Calculated properties

| formula | symmetry | theory | result |
|---|---|---|---|
| triclinic NaLiB2N2H10 | P-1, No. 2 | HSE06 hybrid DFT | computed Eg (direct) 5.81 eV; computed Eg (with SOC) 5.53 eV |
| monoclinic InSbSe4 | P2/m, No. 10 | HSE06 hybrid DFT | computed Eg (direct) 0.71 eV; computed Eg (with SOC) 0.11 eV; computed lowest direct energy gap with spin–orbit effects 0.72 eV |
| monoclinic CsRbSiTe3 | C2/m, No. 12 | HSE06 hybrid DFT | computed Eg (direct) 1.78 eV; computed Eg (with SOC) 1.66 eV; computed lowest direct energy gap with spin–orbit effects 1.71 eV |
| trigonal Na2SO3 | P-3, No. 147 | r2SCAN meta-GGA | computed Eg (direct) 5.67 eV |
| FePCl8 | Pbcm | r2SCAN+U+rVV10 | computed Eg (direct) 2.89 eV |
| rhombohedral KNaIn2Br6 | R3, No. 146 | HSE06 hybrid DFT | computed Eg (direct) 2.48 eV; computed Eg (with SOC) 2.21 eV |
| monoclinic Mn3O4F2 | Cm, No. 8 | HSE06 hybrid DFT | computed Eg (direct) 2.33 eV |
| monoclinic C8H12ClN3O3S | P21, No. 4 | HSE06 hybrid DFT | computed Eg (direct) 4.09 eV; computed Eg (with SOC) 4.07 eV |